Simulation summary

- CH₃C(O)O* + O* -> CH₂C(O)O* + OH* on Ir (111): harmonic transition-state theory on r2SCAN+rVV10//rev-vdW-DF2 (remark: the same calculation in rev-vdW-DF2 missed its lab check on barriers) log10 of the forward reaction rate per site in s⁻¹ at unit coverages and 200 °C -6.4, log10 of the forward reaction rate per site in s⁻¹ at unit coverages and 300 °C -3.2, log10 of the forward reaction rate per site in s⁻¹ at unit coverages and 400 °C -0.9, 300 °C reverse rate constant per site at unit coverages, log10(k/s⁻¹) 2.4
- the gas-phase dissociation CH2FCH2F → CH2FCHF + H, parent molecule: 1,2-difluoroethane: r2SCAN-D4//ωB97X-D3(BJ) (remark: not checked against measurements) BDE at 0 K 3.95 eV
- the reaction Ni(tmeda)Cl2* + AlI2* → Ni(tmeda)Cl* + AlClI2* on Al/Ni-terminated NiAl(110), tmeda: tetramethylethylenediamine: optB88-vdW//rev-vdW-DF2 (remark: this method puts whole depositions too far uphill; a pose with a barely broken bond is lower) reaction energy for separately adsorbed reactants and products -1.20 eV
- gas-phase dissociative ionization e⁻ + Si(NHtBu) → Si + NHtBu⁺ (rearranged) + 2 e⁻: CCSD(T)//ωB97X-D3(BJ) (remark: not checked against measurements) thermochemical threshold Eth(0 K) 9.21 eV
- the reaction CH3OH* → CH3O* + H* on Ni-terminated δ-Ni2Si(100) (axes b < a < c): RPBE//rev-vdW-DF2 activation barrier relative to the adsorbed reactant 1.12 eV, transition-state energy relative to the gas-phase reactant 0.79 eV
- hydroxylated monoclinic ZrO2(-111), with 4.5 bridging OH per nm², reaction O-Zr(NMe2)3* → O-Zr(NMe2)(NMeCH2)* + HNMe2 (hydrogen transfer between ligands; following O-H* + Zr(NMe2)4 → O-Zr(NMe2)3* + HNMe2; the grafted Zr is bonded to two O of the surface), 1.33 nm² cell: r2SCAN+rVV10 d(H–N) at the TS (bond formed) 1.36 Å, d(Zr–C) at the TS (bond formed) 2.37 Å, TS bond length of the C–H bond that is cleaved 1.52 Å, TS bond length of the Zr–N bond that is cleaved 2.28 Å, lower limit of the transition-state imaginary frequency 1391 cm^-1
- TiN(100) (clean surface), reaction MoO2Br2 → MoO2Br2* (between the inhibitors) at a full inhibitor layer of aniline (bound by aniline → C6H6N* + ½ H2; 4.5 per nm²), 1.78 nm² of surface per supercell: optB88-vdW//r2SCAN+rVV10 (remark: not checked against measurements; its electronic state is in doubt; the top may be a constrained point on the way into the layer) activation barrier from the adsorbed state 0.86 eV
- Cl at the Rh/TaN coincidence phase boundary, (111) plane of Rh against the N-terminated (0001) plane of WC-type TaN, 1 solute per 1.00 nm², 16:13 surface unit cell match, twist angle 13.9°, TaN strain 1.5% and 1.5%: GGA-PBEsol (remark: not checked against measurements; an idealized interface, with no sites tried inside the TaN) E_seg,min (from a bulk Rh substitutional site, negative if bound) -1.57 eV
- α-cristobalite SiO2(101) with 4.9 single silanols per nm², C atom (in a molecule with no bond to the surface; bonded to H and 2 C; one of 5 alike) of intact adsorbed PhSH, coverage 0.61 per nm²: r2SCAN ΔSCF on r2SCAN+rVV10 geometries (remark: its lab check passed, but had no case like this) C 1s core-electron binding energy (CEBE) from the adsorbate-free substrate's vacuum level on a scale anchored to one measured line 290.17 eV
- (2×1)-reconstructed Si(100) carrying one H on every dimer atom and 3.4 adsorbed HCl/nm², periodic surface cell, 1.18 nm² in area: r2SCAN+rVV10 (remark: a rebuilt layer, which a real surface needn't reach) mean QTAIM (Bader) atomic charge of added Cl bonded to 1 Si -0.77 e, mean length of the Cl-Si bonds formed by added Cl with Si coordination number 1 2.057 Å
- gas-phase reaction WCl5 + Si(OCH3)(OSiH3)3 → W(OSi(OSiH3)3)Cl4 + CH3Cl, second reactant: a molecular model of a methoxy group; surface modeled: silica: ωB97X-D3(BJ) transition-state entropy at 298 K and 1 bar (relative to the separated reactants, doublet path, step 1 of 2) -210.6 J/(mol K), zero-point contribution to the transition-state enthalpy (relative to the separated reactants, doublet path, step 1 of 2) -8.8 kJ/mol
- bixbyite In₂O₃, indium-site gallium, 1 × 10²⁰ cm⁻³ neutral defects on S₆ indium sites: PBEsol (partly with r2SCAN force constants) + T-matrix and Boltzmann transport (remark: the same calculation in r2SCAN missed its lab check) lattice thermal conductivity at room temperature with defect scattering from the mass difference only 12.6 W/(m K), lattice thermal conductivity at room temperature with defect scattering from force-constant changes only 12.6 W/(m K)